compound & case & method & remark & Al-N distance in the transition state (breaking bond) [Å] & magnitude of the transition state's imaginary frequency (rigid slab) [cm-1] & net Bader charge on the adsorbate in the transition state [e] & zero-point correction to the forward barrier [eV] \\
\hline
the reaction Al(N(CH3)2)(iPr-amd)* → Al(N(CH3)2)* + iPr-amd* on Al/Co-terminated CoAl(110) & iPr-amd: N,N'-diisopropylacetamidinate & rev-vdW-DF2 & the program warned about an electronic state & 2.61 & 120 & 0.14 & -0.08 \\
reaction Al(N(CH3)2)3* → Al(N(CH3)2)2* + N(CH3)2* on Al-terminated γ-TiAl(110) & - & rev-vdW-DF2 & - & 2.90 & 82 & -1.60 & -0.01 \\